DFT results

Calculations on the reaction GeH4(g) + H* → GeH3* + H2(g) (exchange with a surface group; the molecule's Ge atom gives one of its own H atoms to the leaving group, and takes the surface's) at a surface Ge atom on H-covered Ge(111) (1.25 nm² supercell) with r2SCAN+rVV10 yield a product-state bond length of the newly formed Ge–Ge bond of 2.43 Å and a d_Ge-H (new bond, final state) of 1.53 Å.